First-principles data

Calculations on intermetallic TiV3 in No. 129 with PET-MAD-S 1.6 (machine-learned potential) yield a formation enthalpy of 0.0 eV per atom.
Calculations on Ti2FeCoNi2GaAl in No. 25 (m/n superlattice, m = 1, n = 1) with DFT (PBEsol) yield a formation enthalpy of -0.6 eV per atom.
With hybrid DFT (HSE06), we obtain for intermetallic MgZrCo2Ni2 in No. 44 (m/n superlattice, m = 1, n = 1) (remark: doubtful: it includes the strain energy of another functional's geometry) a formation enthalpy of -0.3 eV per atom.
Calculations on molybdenum carbide (Mo2C) in No. 164 with OFR2 yield a formation enthalpy of -0.1 eV per atom. As measured, Mo2C (β, hexagonal, P63/mmc) has a formation enthalpy of -46 kJ/mol (298 K).